Task: estimate the vdW-DF-cx result for selenium monosulfide (space group C2).
Answer: incompressibility 31 GPa

Q: What does PBE give for In2PSb (space group P3m1)?
A: The incompressibility is 45 GPa.

Task: estimate the SevenNet-l3i5+D3(BJ) (machine-learned potential) result for AlInO3 (space group R32).
Answer: incompressibility 197 GPa

Task: estimate the PET-OMat-S (machine-learned potential) result for Nb3TaC4 (space group Pm-3m).
Answer: incompressibility 291 GPa